DFT results

- Sr2Al2Br [R-3m]: r2SCAN+rVV10 reflectance at a wavelength of 450 nm 36 %, reflectance at a wavelength of 550 nm 45 %, reflectance at a wavelength of 633 nm 48 %, reflectance at a wavelength of 650 nm 47 %
- Ti2TaNi9 [P4/mmm]: DFT-r2SCAN real part of the dielectric constant at a wavelength of 633 nm 8.8, imaginary part of the dielectric function at 633 nm 60